{"formula": "Cs2RbCu2F7 (cesium rubidium copper fluoride)", "sg": "I4/mmm", "xc": "r2SCAN meta-GGA", "net magnetic moment μ [μ_B/atom]": 0.00}
{"formula": "Y3Ge (yttrium germanide)", "sg": "P42/n", "xc": "r2SCAN meta-GGA", "net magnetic moment μ [μ_B/atom]": 0.00}
{"formula": "PaHBr2", "sg": "P63/mmc", "xc": "r2SCAN+rVV10", "net magnetic moment μ [μ_B/atom]": 0.50}
{"formula": "Eu3AlVS7 (europium aluminum vanadium sulfide)", "sg": "P63", "xc": "r2SCAN meta-GGA", "net magnetic moment μ [μ_B/atom]": 1.75}
{"formula": "SrLa2Cr2O7", "sg": "I4/mmm", "xc": "r2SCAN+U", "net magnetic moment μ [μ_B/atom]": 0.00}
{"formula": "Mn2Cu2Al3", "sg": "Cmmm", "xc": "r2SCAN meta-GGA", "net magnetic moment μ [μ_B/atom]": 0.00}
{"formula": "BaFeSi4O10", "sg": "P21212", "xc": "r2SCAN+U", "net magnetic moment μ [μ_B/atom]": 0.25}
{"formula": "RbKAgF4", "sg": "Cmcm", "xc": "r2SCAN meta-GGA", "net magnetic moment μ [μ_B/atom]": 0.14}
{"formula": "Cu2NiSnS4 (copper nickel tin sulfide)", "sg": "P1", "xc": "r2SCAN meta-GGA", "net magnetic moment μ [μ_B/atom]": 0.00}
{"formula": "Li3Ag2NpS6", "sg": "C2/m", "xc": "r2SCAN meta-GGA", "net magnetic moment μ [μ_B/atom]": 0.00}
{"formula": "intermetallic Ba3TiBi3", "sg": "Cmce", "xc": "r2SCAN+rVV10", "net magnetic moment μ [μ_B/atom]": 0.14}
{"formula": "half-Heusler SnCoZr", "xc": "r2SCAN meta-GGA", "net magnetic moment μ [μ_B/atom]": 0.00}
{"formula": "TlPuAs2O8", "sg": "C2/m", "xc": "r2SCAN meta-GGA", "net magnetic moment μ [μ_B/atom]": 0.25}
{"formula": "intermetallic MgNiPt2", "sg": "P4/mmm", "xc": "r2SCAN meta-GGA", "net magnetic moment μ [μ_B/atom]": 0.30}
{"formula": "NiPS", "sg": "Pca21", "xc": "r2SCAN meta-GGA", "net magnetic moment μ [μ_B/atom]": 0.00}
{"formula": "K2Np3TiO12 (potassium neptunium titanium oxide)", "sg": "R-3m", "xc": "r2SCAN meta-GGA", "net magnetic moment μ [μ_B/atom]": 0.00}